HSE06 ΔSCF on r2SCAN+rVV10 geometries run on AlN(0001) with 3/4 ML of F (1 ML = one per top-layer Al atom), P atom (bonded to 3 H, and to Al of the surface) of intact adsorbed PH3, at a coverage of 1.00/nm² (remark: its lab check passed, but had no case like this; the slab has an unscreened polarization field; the slab's own field lowers the top's lines by roughly 0.55 eV against the substrate's; a bond of the surface opens) finished: binding energy Eb of the phosphorus 2p3/2 level with respect to the vacuum level of the surface without adsorbates (calibrated to one measured line) = 137.29 eV
PBEsol on r2SCAN geometries run on orthorhombic molybdenum mononitride [No. 62], interstitial beryllium atom (Beᵢ) (remark: not checked against measurements; the perfect host can distort, which makes this less sure) finished: dissolution energy of Be, referenced to bulk Be = 2.00 eV
B3LYP-D4/C-PCM run on the aqueous oxidation of the Si-Ge bond of Si(OH)2F-GeH3 (a cluster model of SiGe) by H2O2, 3 further explicit waters, etchant at 1 mol/L, multistep oxidation (remark: this method missed its lab check; ωB97M-V's barriers for Ge and SiGe are far above those from measured etch rates) finished: rise in G at 25 °C evaluated between the same two points as the ωB97M-V barrier = 67.6 kJ mol⁻¹
r2SCAN+rVV10 run on α-cristobalite SiO₂(101) with a single-silanol surface concentration of 4.9 × 10¹⁴ cm⁻², reaction O-GaCl2* + H2O → O-GaCl(OH)* + HCl (co-reactant's ligand exchange; following O-H* + GaCl3 → O-GaCl2* + HCl; the grafted Ga is bonded to one O and one OH of the surface), periodic cell with a 1.63 nm² cross section finished: ZPE correction to the activation energy relative to the adsorbed state = -0.02 eV, ΔE_ZPE of the TS, referenced to infinitely separated reactants = 0.06 eV, ΔE_ZPE for reactant adsorption before reaction = 0.08 eV, reaction zero-point energy change ΔZPE (infinitely separated reactants to infinitely separated products) = -0.06 eV
r2SCAN with a full core hole run on In-Zn-O in the amorphous phase (In:Zn at. ratio 1:1), O atom (neighbours Zn at 1.93 Å (which has 3 O), In at 2.19 Å (6 O), In at 2.20 Å (6 O), In at 2.32 Å (5 O); 2.56 Å from the defect) at an O vacancy (charge +2; the missing O was bonded to 2 In and 2 Zn; nearest metals Zn at 2.4 Å, In at 2.5 Å, Zn at 2.7 Å, In at 2.8 Å and Zn at 2.9 Å), 1 eV line broadening, absolute energy scale set by the measured peak of ZnO (remark: such values missed their lab check; a learned potential made the glass) finished: 5th peak energy in O K-XANES (of 6 peaks) = 544.6 eV, 6th peak energy in O K-XANES (of 6 peaks) = 546.6 eV
r2SCAN+rVV10 run on amorphous-phase GeS₂, reaction Ge-S + HCl → Ge-Cl + H-S of one molecule with one Ge-S bond, one representative site, d(Ge–S) = 2.22 Å, ∠Ge–S–Ge = 106°, attacked Ge bound to 4 S, leaving S to 2 Ge (remark: a learned potential made the glass) finished: zero-point contribution to the precursor-state energy (referenced to the gas-phase molecule and pristine glass) = 0.04 eV, ΔZPE‡ relative to the separated gas molecule and glass host = -0.01 eV, zero-point energy correction to the reaction energy (relative to the free gas and the empty glass) = 0.07 eV
r2SCAN ΔSCF on r2SCAN+rVV10 geometries run on bare, unpassivated (001) surface of the monoclinic polymorph of HfO₂, surface Hf atom (bonded to 6 O, and to Co of the adsorbate; 1.1 Å below the adsorbate-free surface's top heavy atom) beside intact adsorbed CoCp(CO)2, at a coverage of 0.95/nm² (remark: its lab check passed, but had no case like this; the surface is metastable, as it has a lower form; a bond of the surface opens; less sure, as electrons probably drifted into a level that the hole pulls down; less sure for a transition metal in a compound) finished: hafnium 4f7/2 core-electron binding energy shift (ΔCEBE) from the same level in the substrate = -0.30 eV, Hf 4f7/2 final-state shift vs. the substrate line = -0.18 eV
r2SCAN ΔSCF on r2SCAN+rVV10 geometries run on bare Cu(111), O atom (bonded to C and Si; one of 2 alike) of intact adsorbed Si(OMe)4, coverage 1.14 per nm² (remark: its lab check passed, but had no case like this; the hole is probably overscreened in this small cell) finished: O 1s core-level binding energy relative to EF (calibrated against one experimental peak) = 533.17 eV
r2SCAN molecular dynamics run on diantimony tritelluride, Te recoil, tetradymite structure, 3 bonded Sb neighbours, 140-atom simulation cell, 0 K, lattice from r2SCAN+rVV10, PKA velocity along [-1 0.34 0.66 -0.45], misaligned 100° from the nearest bond direction, straight-line closest approach 1.7 Å to the Te atom 3.5 Å downstream, single MD trajectory after a 22.6 eV recoil finished: number of displaced atoms remaining (interstitial, off-site or antisite) = 2, number of atoms that replaced another atom of the same element = 1, final PKA displacement = 3.4 Å
rev-vdW-DF2 run on bare Al(111), ordered monolayer of the phosphonic acid C12H11O3P (R-PO(OH)2 → RPO3H* + ½ H2, R = biphenyl-4-yl), 4.84 molecules per nm², 2 per cell (remark: not checked against measurements) finished: work function Φ of the uncoated substrate = 4.26 eV
r2SCAN run on amorphous In-Ga-Zn-O (In:Ga:Zn = 3:1:1), In atom (bonded to 5 O; 2.71 Å from the defect) at interstitial H (charge +1; as a hydroxyl; nearest metals In at 2.3 Å, In at 2.6 Å, In at 2.7 Å, In at 2.9 Å and In at 3.3 Å) (remark: not checked against measurements; a learned potential made the glass; includes a lasting rearrangement of the glass; without the cell's charged background, about 0.2 eV higher per unit of positive charge; with the core hole its sign may differ) finished: In 1s BE shift (initial state only) vs. mean In BE of the defect-free film = -0.11 eV, In 1s BE shift (initial state only, same atom, defective minus pristine) = 0.33 eV
HSE06 on r2SCAN geometries run on fluorinated rutile SnO2(110), with 4.7 terminal F and 4.7 bridging F per nm², recoil ejection of O from the surface, O recoil perpendicular to and away from the surface, site 2.02 Å below the outermost atom, 3 O–Sn surface bonds, cell area 1.29 nm², 0 K (remark: not checked against measurements) finished: unrelaxed binding energy of O (cost of removal as a neutral atom, all atoms fixed) = 6.95 eV
r2SCAN+rVV10 run on HfO₂ in the polar orthorhombic Pca2_1 structure with La replacing 6.25% of the cations and O vacancies on 1.56% (compensating) and 1.56% (uncompensated) of the O sites, 0 GPa, one Hf₃₀La₂O₆₂ quasirandom supercell, spatially uniform +P to −P switching, tetragonal pathway (remark: the tetragonal structure is distorted) finished: transition-state volume per cation = 33.99 Å^3, calculated band-gap energy (at the transition state) = 1.07 eV
LAK on r2SCAN geometries run on a-InGaZnO₄ obtained at a quenching rate of 270 K ps⁻¹, In atom (neighbours O at 2.10, 2.12, 2.15, 2.17 and 2.25 Å; H at 2.30 Å; nearest metal Zn at 3.07 Å; 2.28 Å from the defect) at an O vacancy holding one H (charge 0; as H on metal; the missing O was bonded to 2 In, 1 Ga and 1 Zn; nearest metals Ga at 1.8 Å, Zn at 2.0 Å, In at 2.3 Å, In at 3.6 Å and In at 3.7 Å) (remark: not checked against measurements; a learned potential made the glass; the isotropic part lacks core polarization; this form is never the stable one in HSE06) finished: isotropic hyperfine parameter a for In-115 = 65.9 MHz, ¹¹⁵In hyperfine interaction along the principal axis of weakest coupling = 63.7 MHz, intermediate-magnitude principal value of the ¹¹⁵In hyperfine tensor = 64.3 MHz, principal ¹¹⁵In hyperfine coupling constant of greatest magnitude = 69.6 MHz
r2SCAN run on Ru interface diffusion at the Cu(111) ∥ TaN(0001) CSL interface (WC-type TaN, Ta termination), 4:3 coincidence cell, rotation angle 30°, TaN strained by -0.6% and -0.6% (remark: this method missed its lab check; an idealized interface) finished: excess energy of Ru on a substitutional site over the most favorable Ru configuration there = 0.00 eV
r2SCAN+rVV10 run on Si(100)-2×1 with both atoms of every dimer capped by a single H, reaction Si-H* + MnCp2 → Si-Mn(C5H5)* + CpH (ligand exchange on a hydrogen-ended surface), 1.18 nm² slab cell finished: interatomic distance of the newly created Mn-Si bond in the reaction product = 2.44 Å